Simulation summary

Compound	Case	Functional	Remark	on-site IFC of Ti (isotropic) [eV/Å²]
cubic boron nitride	Ti substituting for B (Ti(B)), defect charge of +1	PBEsol	from a small supercell, whose images affect the defect strongly	38.5